Crystal & Space group & System & Functional & Remark & Result \\
\hline
CrB$_{2}$ & No. 166 & - & r2SCAN+SOC & - & electronic density of states near the Fermi level (within about 0.2 eV) 0.364 states/eV per atom \\
Hf4SbAsP2 & P-6m2 & (11-20) surface, 7.4 Å film & GGA-PBEsol & - & electronic density of states near the Fermi level (within about 0.2 eV) 0.579 states/eV per atom \\
Cr$_{2}$Ta$_{2}$C$_{3}$ & No. 12 & - & PBEsol+SOC & - & electronic density of states near the Fermi level (within about 0.2 eV) 0.480 states/eV per atom \\
GeSiC(010) surface & No. 8 & d$_{slab}$ = 6.6 Å & r²SCAN & - & electronic density of states near the Fermi level (within about 0.2 eV) 0.312 states/eV per atom \\
BaMgAuGa2 & Imm2 & (010) surface, 11.4 Å film & MS-PBEl & - & electronic density of states near the Fermi level (within about 0.2 eV) 0.603 states/eV per atom \\
AuCu$_{2}$Zn(110) surface & No. 25 & d$_{slab}$ = 10.8 Å & GGA-PBEsol & - & electronic density of states near the Fermi level (within about 0.2 eV) 0.353 states/eV per atom \\
Y$_{2}$RhSn(100) surface & No. 11 & d$_{slab}$ = 11.6 Å & DFT-LDA & - & electronic density of states near the Fermi level (within about 0.2 eV) 0.780 states/eV per atom \\
Si$_{3}$CSn$_{2}$ & No. 8 & - & GGA-PBEsol & - & electronic density of states near the Fermi level (within about 0.2 eV) 0.097 states/eV per atom; arithmetic mean of the Voigt and Reuss shear moduli 51.24 GPa; VRH-averaged elastic modulus E 128.7 GPa; Hill-averaged Poisson ratio 0.256; aggregate compressional wave velocity V$_{P}$ 5.835 km s⁻¹; polycrystalline transverse sound velocity 3.341 km s⁻¹ \\
Hf$_{3}$RuZn$_{2}$(110) surface & No. 123 & d$_{slab}$ = 9.1 Å & GGA-PBEsol & - & electronic density of states near the Fermi level (within about 0.2 eV) 0.734 states/eV per atom \\
Ag$_{2}$Te$_{2}$Se(100) surface & No. 12 & d$_{slab}$ = 10.4 Å & GGA-PBEsol & - & electronic density of states near the Fermi level (within about 0.2 eV) 0.429 states/eV per atom \\
Au$_{5}$CuBi$_{4}$(110) surface & No. 79 & d$_{slab}$ = 6.1 Å & GGA-PBEsol & doubtful & electronic density of states near the Fermi level (within about 0.2 eV) 0.410 states/eV per atom \\
Ti$_{4}$CuZn(110) surface & No. 123 & d$_{slab}$ = 8.2 Å & optPBE-vdW & - & electronic density of states near the Fermi level (within about 0.2 eV) 1.582 states/eV per atom \\